## GaIn5Se6 (space group Cm), +2% biaxial strain in the (001) plane
PET-OMAD-S+D3(BJ) (machine-learned potential) results
mean atomic volume: 27.2 A^3/atom

## Ga6MgZr (space group C2/m), C2/m order
PBEsol results
formation enthalpy: -0.29 eV atom⁻¹

## bilayer strontium ruthenate (space group I4/mmm), +3.6% shear strain between [110] and [001]
HSE06 results
net magnetic moment μ: 0.33 Bohr magnetons per atom

## Ag2Cd3Y2 (space group C2/m), on the lattice of Y2Ag2Al3
HSE06 results
theoretical E_gap: 0.00 eV